Calculated properties

Cu (Fm-3m), Ag-C pair (Ag on Cu's site and interstitial C), 108-site supercell, 4.04 Å apart, sharing 1 host neighbour, C beside 6 Cu
functional: DFT (r2SCAN)
remark: not checked against measurements
binding energy (positive if they attract): 0.008 eV

lone Mg atom on free-standing graphene with a six-atom hole made by deleting a single ring
functional: HSE06+rVV10 on r2SCAN+rVV10 geometries
remark: the same calculation in r2SCAN+rVV10 missed its lab check
binding energy (at its deepest site, against the free atom, positive if bound): 4.62 eV
energy relative to an adatom on the pristine sheet (at its deepest site): -4.45 eV

aluminium (Fm-3m, no. 225), B_i-N_i defect pair, supercell size: 108 sites
functional: DFT (r2SCAN)
remark: not checked against measurements
binding energy (of the most stable configuration found, positive if they attract): 0.278 eV

Cr/1H-WS2 free-standing monolayer with one S2 double vacancy, both S atoms of a column removed (one Cr atom)
functional: rev-vdW-DF2 on r2SCAN+rVV10 geometries
remark: the same calculation in r2SCAN+rVV10 missed its lab check
binding energy (at its deepest site, against the free atom, positive if bound): 2.43 eV
energy relative to the free atom (at the transition state for passing through): 0.45 eV
energy relative to an adatom on the pristine sheet (at its deepest site): -1.36 eV
energy relative to an adatom on the pristine sheet (at the transition state for passing through): 1.52 eV

one Ir atom on free-standing graphene with a four-atom hole (one C and its three neighbours) whose 6 rim atoms each carry one H
functional: RPBE on r2SCAN+rVV10 geometries
remark: the same calculation in r2SCAN+rVV10 missed its lab check; a lower state that displaces an atom of the sheet isn't counted
binding energy (at its deepest site, against the free atom, positive if bound): 2.51 eV
energy relative to an adatom on the pristine sheet (at its deepest site): -1.86 eV

single Ir adatom on free-standing pristine monolayer 1H-MoS2 under 4% biaxial tensile strain
functional: RPBE on r2SCAN+rVV10 geometries
remark: the same calculation in r2SCAN+rVV10 missed its lab check
binding energy (at its deepest site, against the free atom, positive if bound): 2.82 eV
energy relative to the free atom (at the transition state for passing through): -1.51 eV

Ti/1H-MoS2 free-standing monolayer with a four-S vacancy cluster made of two adjacent empty columns (one Ti atom)
functional: HSE06+rVV10 on r2SCAN+rVV10 geometries
remark: the same calculation in r2SCAN+rVV10 missed its lab check
binding energy (at its deepest site, against the free atom, positive if bound): 5.45 eV
energy relative to the free atom (at the transition state for passing through): -3.55 eV
energy relative to an adatom on the pristine sheet (at its deepest site): -3.23 eV
energy relative to an adatom on the pristine sheet (at the transition state for passing through): -1.32 eV

one Y atom on freestanding single-layer h-BN with an isolated N monovacancy
functional: rev-vdW-DF2 on r2SCAN+rVV10 geometries
remark: the same calculation in r2SCAN+rVV10 missed its lab check
binding energy (at its deepest site, against the free atom, positive if bound): 2.43 eV
energy relative to an adatom on the pristine sheet (at its deepest site): -1.86 eV

Rh (Fm-3m), Al-Al pair (Al on Rh's site), 108-site supercell, 4.66 Å apart, on lattice sites 4.66 Å apart, sharing 2 host neighbours
functional: PBEsol on rescaled r2SCAN geometries
remark: the same calculation in r2SCAN missed its lab check on indium's pairs in Cu and Ag
binding energy (positive if they attract): -0.022 eV

one Sb atom on free-standing graphene with a trivacancy
functional: rev-vdW-DF2 on r2SCAN+rVV10 geometries
remark: the same calculation in r2SCAN+rVV10 missed its lab check
binding energy (at its deepest site, against the free atom, positive if bound): 5.12 eV
energy relative to the free atom (at the transition state for passing through): -3.03 eV
energy relative to an adatom on the pristine sheet (at its deepest site): -4.94 eV
energy relative to an adatom on the pristine sheet (at the transition state for passing through): -2.85 eV

one Cs atom on free-standing graphene with a four-atom hole (one C and its three neighbours)
functional: HSE06+rVV10 on r2SCAN+rVV10 geometries
remark: the same calculation in r2SCAN+rVV10 missed its lab check
binding energy (at its deepest site, against the free atom, positive if bound): 3.30 eV
energy relative to the free atom (at the transition state for passing through): 3.45 eV
energy relative to an adatom on the pristine sheet (at its deepest site): -1.65 eV
energy relative to an adatom on the pristine sheet (at the transition state for passing through): 5.10 eV

individual Zr atom on a free-standing graphene membrane with one C vacancy, its 3 undercoordinated neighbours replaced by N
functional: RPBE on r2SCAN+rVV10 geometries
remark: the same calculation in r2SCAN+rVV10 missed its lab check
binding energy (at its deepest site, against the free atom, positive if bound): 5.63 eV
energy relative to the free atom (at the transition state for passing through): -3.92 eV
energy relative to an adatom on the pristine sheet (at its deepest site): -4.24 eV
energy relative to an adatom on the pristine sheet (at the transition state for passing through): -2.53 eV